[rev-vdW-DF2] Ru(CH₃C(CH₂)CH₃)Cl₃* → RuCl₃* + CH₃C(CH₂)CH₃* on the Al/Ru-terminated RuAl(110) surface (remark: this method missed its lab check; the barrier may be far too high, as the path may not begin at the reactant's lowest pose): forward barrier Ea,fwd, referenced to the adsorbed reactant = 0.44 eV
[B3LYP-D4/C-PCM with no outer waters] aqueous [RuO(C2O4)(H2O)3], octahedral, triplet, ligand bound by 2 carboxyl O; ligand, in any protonation state: oxalate: O-H bond distance (most positive H) = 0.973 Å, zero-point energy correction = 277.5 kJ/mol, coordination number of ruthenium = 6
[RPBE//rev-vdW-DF2] the reaction AlH(iPr-amd)* → AlH* + iPr-amd* on Al-terminated Ni2Al3(10-11), iPr-amd: N,N'-diisopropylacetamidinate: forward barrier Ea,fwd, referenced to the adsorbed reactant = 1.13 eV
[HSE] hafnium zirconate (HfZrO₄) (Pc, monoclinic), yttrium atom occupying a zirconium lattice site (Y(Zr)), total spin moment of 1 μB in the 0 charge state and 0 μB in the -1 charge state (remark: the same atoms are lower as another defect; such energies were too low in their lab check): vertical luminescence energy for conduction-band electron capture, initial defect charge 0 = 3.69 eV
[HSE06 + one-dimensional multiphonon theory] alpha-gallium mononitride, oxygen–lithium defect pair (O(N)–Li(Ga)), total spin moment of 2 μB in the +1 charge state and 1 μB in the 0 charge state (remark: the carrier changes its orbital on the way; from an extrapolated curve; such values missed their lab check badly, and real capture can be far faster): direct non-radiative multiphonon capture cross-section for holes at room temperature, defect initially in charge state 0 = 1.2e-16 cm², direct non-radiative multiphonon capture cross-section for holes at 150 K, defect initially in charge state 0 = 7.3e-17 cm², direct non-radiative multiphonon capture cross-section for holes at 450 K, defect initially in charge state 0 = 1.7e-16 cm², direct multiphonon rate coefficient for hole capture at room temperature into the defect with initial charge q = 0 = 1.2e-09 cm³/s, Ea(σp) near 300 K, q = 0 before capture = 0.02 eV
[rev-vdW-DF2] adsorbate-free Ag(111) surface, ordered monolayer of the carboxylic acid C11H5F17O2 (R-COOH → RCOO* + ½ H2, R = 1H,1H,2H,2H-perfluorodecyl), grafting density 2.78 molecules/nm², 1 per simulation cell (remark: this kind of calculation missed its lab check; such tilts were far too large): chain tilt with respect to the substrate normal = 48 degrees
[r²SCAN] cubic diindium trioxide, iron atom occupying an indium lattice site (Fe(In)), In site of S₆ symmetry, q = +1, 4 unpaired electrons: distance between Fe and its 2 nearest O neighbours = 1.91 Å, harmonic iron–oxygen stretch constant for the 2 closest oxygen atoms = 4.5 eV/Å², Fe–O distance (3rd to 4th nearest O atoms) = 1.93 Å, spring constant for stretching between iron and the 3rd to 4th closest oxygen atoms = 3.9 eV/Å², distance from Fe to each of its 5th through 6th closest O neighbors = 2.15 Å, radial spring constant between iron and the 5th to 6th closest oxygen atoms = -0.3 eV/Å²
[DFT-LDA] monoclinic (P21/c) ZrO2 with Al on 3.12% of the cation sites and H on 1.56% of the anion sites, stress-free, one quasi-random Zr31AlO63H cell: ⟨ε^S⟩, static relative permittivity = 19.0, smallest principal component of the clamped static dielectric tensor = 15.6, intermediate principal low-frequency dielectric constant at constant strain, ionic plus electronic = 19.9, highest principal component of the static clamped-strain permittivity = 21.5
[HSE] rutile (titanium(IV) oxide), rhodium atom occupying a titanium lattice site (Rh(Ti)), charge +2, spin 3/2, about C2 symmetry, nucleus: O with 1 Rh at 1.82 Å and 2 Ti at 2.19 to 2.20 Å, 1.82 Å from the atom with the most spin, mean of 2 alike (remark: the ground state is unsure): p-projected spin magnetization within the atom's PAW sphere = 0.527 electrons
[r²SCAN ΔSCF on r²SCAN+rVV10 geometries] hydroxylated m-HfO₂(-111) with terminal and bridging OH coverages of 2.3 and 2.3 nm⁻², O atom (in C6H14O2Ti; bonded to C and Ti, and to Hf of the surface) of the adsorbed product of the step O-H* + O-Ti(OiPr)3* → (O)2Ti(OiPr)2* + iPrOH (earlier: Ti(OiPr)4 binds at O-H and loses OiPr as iPrOH), adsorbate coverage of 0.76 per nm² (remark: not checked against measurements; the product may have lower forms): O 1s core-level shift (CLS) vs. O bonded to C and Ti in gas-phase Ti(OiPr)4 = -0.41 eV, initial-state part of the O 1s shift (relative to O bonded to C and Ti in gaseous Ti(OiPr)4) = 0.59 eV, final-state (screening) part of the O 1s shift (relative to O bonded to C and Ti in gaseous Ti(OiPr)4) = -1.00 eV
[r²SCAN+rVV10//rev-vdW-DF2] adsorbed Si₃H₈ on the Si-terminated tetragonal-phase WSi₂(112) slab with a preadsorbed CH₃ coverage of 4.8 nm⁻², lateral cell area: 1.24 nm² (remark: the same calculation in rev-vdW-DF2 missed its lab check on clean surfaces): adsorption energy E_ads (negative = bound) = -0.39 eV, weakening of adsorption relative to the clean surface (positive if weaker) = 0.14 eV
[HSE06 on r²SCAN geometries] a-Ga₂O₃, Ga atom (bonded to 4 O; to 5 O without the defect; 2.10 Å from the defect) at an O vacancy (charge +2; the missing O was bonded to 3 Ga; nearest metals Ga at 1.6 Å, Ga at 2.0 Å, Ga at 2.1 Å, Ga at 3.6 Å and Ga at 3.6 Å) (remark: such values missed their lab check; a learned potential made the glass; includes a lasting rearrangement of the glass): ⁷¹Ga quadrupolar coupling constant C_Q = 13.9 MHz
[optB88-vdW//rev-vdW-DF2] dissociation of adsorbed Ir(EtCp)(cyclo[CCH₂CH₂CHCHCH₂CH₂CH]) into adsorbed Ir(EtCp) and adsorbed cyclo[CCH₂CH₂CHCHCH₂CH₂CH] on iridium(211) (remark: the same calculation in rev-vdW-DF2 missed its lab check; an adsorbate's ring lies on the surface, and has nearly left its metal; the saddle has no imaginary mode on a rigid slab): forward barrier Ea,fwd, referenced to the adsorbed reactant = 0.24 eV
[HSE] m-zirconium(IV) oxide, fluorine–titanium defect pair (Fᵢ–Ti(Zr)), charge -2, spin 1/2, about C1 symmetry, nucleus: O with 1 Ti at 2.00 Å and 2 Zr at 2.03 to 2.04 Å, 2.0 Å from the atom with the most spin: ¹⁷O HFC principal value Aii (lowest in magnitude) = 0.37 MHz, ¹⁷O HFC principal value Aii (second largest in magnitude) = 6.22 MHz, principal component of A(¹⁷O) with the largest absolute value = 7.43 MHz, core spin-polarisation contribution to A_iso(¹⁷O) = 0.07 MHz
[HSE06 on r²SCAN geometries] amorphous In-Zn-O with In:Zn = 2:1, O atom (bonded to 3 In and 1 Zn; 3.27 Å from the defect) at interstitial H (charge +1; as a hydroxyl; nearest metals In at 2.7 Å, In at 2.8 Å, Zn at 2.8 Å, In at 2.9 Å and In at 3.1 Å) (remark: such values missed their lab check; a learned potential made the glass): ¹⁷O quadrupolar coupling constant C_Q = -0.81 MHz
[r²SCAN (VASP)] cadmium(II) selenide (CdSe) (P6₃mc, hexagonal), Hg on Cd's site at the I2 stacking fault on (0001), 0 charge state, referenced to the corresponding site in the bulk (remark: not checked against measurements): relative energy of the site with local cubic stacking 0.4 Å from the fault midplane on the cation-face side = -0.009 eV, E_site (cubic stacking, 3.1 Å from the fault midplane toward the anion face) = -0.003 eV, E_site at d = 4.0 Å from the fault center (cation-face side, hexagonal layer) = -0.007 eV, E_site at d = 11.1 Å from the fault center (cation-face side, hexagonal layer) = 0.000 eV
[r²SCAN + one-dimensional multiphonon theory with HSE06 coupling] theta-Al2O3 (C2/m), vacancy of O, on the O site with 3 Al neighbours at a mean 1.79 Å, net spin 1 μB at charge +1 and 0 μB at charge 0, in a metastable form at charge +1 (remark: one charge is never the lowest (negative U); from an extrapolated curve; such values missed their lab check badly, and real capture can be far faster): direct non-radiative multiphonon capture cross-section for holes at room temperature, defect initially in charge state 0 = 1.8e-15 cm²
[PBE0-D3(BJ)//ωB97X-D3(BJ)] gaseous La(OH)(OiPr)2, name: hydroxodiisopropoxolanthanum (remark: not checked against measurements; an electronic state is unsure): vertical IE = 8.55 eV
[B2GP-PLYP-D3(BJ)//ωB97X-D3(BJ)] gaseous In(NH2)(NHtBu)2, name: amidobis(tert-butylamido)indium (remark: not checked against measurements): vertical IE = 7.85 eV, IP_ad = 7.29 eV, adiabatic electron affinity = 0.57 eV, vertical electron detachment energy of the anion = 1.42 eV
[r²SCAN] sinoite (disilicon dinitride oxide), phosphorus atom occupying a silicon lattice site (P(Si)) (remark: this charge state isn't settled): minimum P–N interatomic distance in charge state -5 = 1.80 Å, off-center distance of the P dopant, charge state -5 = 2.38 Å
[rev-vdW-DF2] CH₃OH* → CH₂OH* + H* on Ru(0001) precovered with 1.3 dmbd nm⁻², 1.59 nm² cell, dmbd: 2,3-dimethylbutadiene (remark: this method missed its lab check on clean surfaces' barriers): forward barrier Ea,fwd, referenced to the adsorbed reactant = 0.68 eV, ETS − E(separately adsorbed products) = 0.90 eV
[r²SCAN on r²SCAN+rVV10 geometries] (101) surface of α-cristobalite SiO₂ with a single-silanol density of 4.9 nm⁻², adsorbed product of the step O-GaMe2* + NH3 → O-GaMe(NH2)* + CH4 (earlier: GaMe3 binds at O-H and loses Me as CH4), adsorbate coverage of 0.61 per nm² (remark: the product may have lower forms): adsorption-induced vacuum level shift ΔE_vac (relative to the surface without adsorbate) = -0.39 eV
[r²SCAN with a full core hole] low-density a-InGaZnO₄ (ρ = 5.53 g/cm³), O atom (neighbours Ga at 1.94 Å (which has 5 O), In at 2.08 Å (4 O), In at 2.19 Å (6 O); 3.5 Å from the defect) at an O vacancy (charge 0; the missing O was bonded to 2 In and 2 Ga; nearest metals Ga at 1.7 Å, In at 1.8 Å, In at 2.4 Å, Ga at 2.5 Å and In at 3.3 Å), smeared by 1 eV, energy axis anchored to the peak position measured for ZnO (remark: such values missed their lab check; a learned potential made the glass): rising-edge energy at 0.25 Mb in the O K-edge absorption spectrum = 531.47 eV, O K-edge absorption centroid position in the 528–548 eV window = 538.39 eV, O K-edge NEXAFS peak position (1st of 3) = 534.0 eV, energy of the 2nd of 3 maxima in the oxygen K-edge X-ray absorption spectrum = 539.3 eV, O K-edge absorption peak energy (3rd of 3 peaks) = 546.2 eV
[r²SCAN ΔSCF on r²SCAN+rVV10 geometries] (0001)-oriented hexagonal La₂O₃ with a hydroxylated surface carrying 10.0 OH sites per nm², Hf atom (in C6H17HfN2O; bonded to 2 N and O, and to 3 O of the surface) of the adsorbed product of the step O-Hf(NEtMe)3* + H2O → O-Hf(NEtMe)2(OH)* + HNEtMe (earlier: Hf(NEtMe)4 binds at O-H and loses NEtMe as HNEtMe), adsorbate coverage of 0.83 per nm² (remark: not checked against measurements; one of several forms of this termination; the surface is metastable, as it has a lower form; the product may have lower forms; a little less sure, as it converged slowly; less sure for a transition metal in a compound): ΔBE(Hf 4f7/2) vs. Hf bonded to 4 N in Hf(NEtMe)4(g) = -1.06 eV, final-state part of the Hf 4f7/2 CLS vs. Hf bonded to 4 N in gas-phase TEMAH = -0.64 eV